Simulation summary

PBEsol run on ZnScInO₄ [R3m, no. 160] finished: hole effective mass (harmonic mean over directions) = 1.905 m_0
rev-vdW-DF2 run on TiSOCl₆ [P1̄, no. 2], under 1 GPa (remark: doubtful) finished: hole effective mass (harmonic mean over directions) = 2.329 m_0
rSCAN run on WGaInO₆ [P3̄1c, no. 163] (remark: doubtful) finished: hole effective mass (harmonic mean over directions) = 2.015 m_0
r2SCAN run on Sr₂OTe [P4/nmm, no. 129] finished: hole effective mass (harmonic mean over directions) = 0.711 m_0, G_VRH = 18.52 GPa, VRH-averaged elastic modulus E = 49.14 GPa, elastic stiffness coefficient c11 = 72.65 GPa, elastic stiffness coefficient c12 = 65.67 GPa
rev-vdW-DF2 run on Al₂TeS₄ [C2/m, no. 12] finished: hole effective mass (harmonic mean over directions) = 0.836 m_0
r2SCAN run on Be3CdHg3S7 [R3m], +1% uniaxial strain along [0001], other dimensions held finished: hole effective mass (harmonic mean over directions) = 0.348 m_0, E(ε) − E(0) = 0.991 meV atom⁻¹, uniaxial normal stress (compression negative) = 1.642 GPa
r2SCAN+D3(BJ) run on Al₂Se₅ [C2/m, no. 12], under 4.5 GPa (remark: doubtful) finished: hole effective mass (harmonic mean over directions) = 0.804 m_0
HSE06 run on ZnCdGeSe₄ [I4̄, no. 82], -4.5% (001) biaxial strain, out-of-plane dimension fixed (remark: doubtful) finished: hole effective mass (harmonic mean over directions) = 0.509 m_0